Computed values

Task: estimate the PBEsol result for rhombohedral PbGe₃ (R3m, rhombohedral).
Answer: lowest optical-branch frequency at the BZ center (negative for an imaginary mode) 26.46 cm-1

Q: What does r2SCAN give for tetragonal Ni₂C (I4/mcm, tetragonal)?
A: The volume per atom is 8.7 Å³ per atom.

Q: What does PBEsol give for chalcopyrite magnesium silicon arsenide (I4̄2d, tetragonal) (biaxial ε∥ = -1.5%, (001) plane) (remark: without LO-TO splitting)?
A: The highest optical phonon frequency at Γ is 389 cm-1.

Task: estimate the GFN1-xTB (tight binding) result for tetragonal B₂PN (P4̄m2, tetragonal).
Answer: orientationally averaged effective hole mass (harmonic average) 0.402 mₑ, Hill-averaged shear modulus GH 190.8 GPa, Hill Young's modulus EH 450.6 GPa, second-order elastic constant C11 512.4 GPa and second-order elastic constant C12 48.35 GPa

Task: estimate the AM05 result for monoclinic Na₂BiInTe₄ (P2/m, monoclinic) (remark: doubtful: the gap is so narrow that the bands may be crossed or inverted).
Answer: calculated direct band gap 0.410 eV

Q: What does r²SCAN+D3(BJ)-ATM give for K3Sc3TeSe5 (Cm) (remark: doubtful: it includes the strain energy of another functional's geometry)?
A: The E_f is -1.83 eV atom⁻¹.

Q: What does vdW-DF give for orthorhombic AuBi (Cmcm, orthorhombic)?
A: The lowest optical-branch frequency at the BZ center (negative for an imaginary mode) is 38.76 cm-1.

Q: What does r2SCAN give for tetragonal CsLi₂Cl₃ (P4̄m2, tetragonal)?
A: The volume per atom is 25.3 Å³ per atom.

Q: What does LDA give for CuPbBi (F-43m)?
A: The average DOS within approximately ±0.2 eV of the Fermi level is 0.343 states/eV per atom, the average electron speed at the Fermi level is 5.979 10⁵ m/s, the Hill-averaged shear modulus GH is 15.80 GPa, the Hill Young's modulus EH is 44.04 GPa, the second-order elastic constant C11 is 123.9 GPa and the second-order elastic constant C12 is 41.86 GPa.

Task: estimate the rev-vdW-DF2 result for hexagonal LaTeCl (P6₃mc, hexagonal).
Answer: volume per atom 33.2 Å³ per atom

Task: estimate the rVV10 result for orthorhombic CuZnAs (Cmcm, orthorhombic).
Answer: volume per atom 17.1 Å³ per atom

Q: What does PBEsol give for tetragonal AgIn₂PSe₂ (I4̄m2, tetragonal)?
A: The volume per atom is 26.7 Å³ per atom.

Q: What does r2SCAN give for rhombohedral PdAgC₂ (R3̄m, rhombohedral)?
A: The average DOS within approximately ±0.2 eV of the Fermi level is 0.467 states/eV per atom, the average electron speed at the Fermi level is 3.874 10⁵ m/s, the ħω_p (directional average) is 4.297 eV, the ħω_p,ab is 4.621 eV, the Drude plasma energy ħω_p along the c axis is 3.563 eV and the mean ρ0 × λ over crystal directions is 12.96 10⁻¹⁶ Ω m².

Q: What does MS-PBEl give for monoclinic NaAgO₂ (C2/m, monoclinic)?
A: The volume per atom is 13.7 Å³ per atom.

Q: What does PET-OMat-S (machine-learned potential) give for VFeSb (F-43m)?
A: The orientation-averaged phonon thermal conductivity at 300 K is 19.18 W m⁻¹ K⁻¹ and the directionally averaged lattice thermal conductivity at 300 K without isotope scattering is 19.32 W m⁻¹ K⁻¹.
In the lab, it shows a thermal conductivity of 13 W/(m K) (half-Heusler, 298 K).

Task: estimate the r²SCAN+D3(BJ) result for rhombohedral ordered Mg₀.₅Hg₀.₂₅Zn₀.₂₅S (R3m, rhombohedral).
Answer: E_f -1.16 eV atom⁻¹